With B3LYP-D4/C-PCM, we obtain for the second transition state in the aqueous cleavage of the Si-Si bond of SiH2(OH)-Si(SiH3)3 (a cluster model of silicon) by HF (3 further explicit waters, etchant at 1 mol/L, associative path; at this point: Si-Si breaks) (remark: the vibrations don't confirm a saddle) a Si-Si distance (bond to the leaving group) of 3.208 Å and a magnitude of the imaginary frequency of 25 cm-1.
Calculations on an O atom (bonded to 2 In, 1 Ga and 1 Zn at 1.86 to 2.35 Å) in amorphous InGaZnO_x (In/Ga/Zn molar ratio 2/1/3) (pristine structure from quench run 1) with r²SCAN with semicore states (remark: such values missed their lab check; a learned potential made the glass) yield a quadrupole coupling C_Q of ¹⁷O of -3.33 MHz.